Crystal & Symmetry & Theory & min. optical phonon freq. (Γ point) [cm⁻¹] & Maximum zone-center phonon frequency with LO-TO splitting [cm⁻¹] & Largest principal static dielectric constant \\
\hline
orthorhombic La$_3$InTe$_6$ & Cmc2$_1$, #36 & r²SCAN+rVV10 & 40 & 188 & 15.0 \\